Computed values

optB88-vdW predicts that a (11-20) slab of PdBaP (P-6m2) (4.2 Å film) has a calculated bandgap energy of 0.0 eV.

r2SCAN+rVV10 predicts that CrCuBaS3 (P21/m) has a calculated bandgap energy of 0.5 eV.

SOGGA predicts that a (11-20) slab of In2SrP2 (R-3m) (6.1 Å film) has a calculated bandgap energy of 0.0 eV.

HISS predicts that a (010) slab of GaAg2S3 (Cc) (12.0 Å film) has a calculated bandgap energy of 0.0 eV.